First-principles data

Q: What does r2SCAN give for Zr4Ta2C5 in C2/m?
A: The lowest principal value of ρ_e-ph at 300 K from the r2SCAN functional is 17.91 μΩ·cm.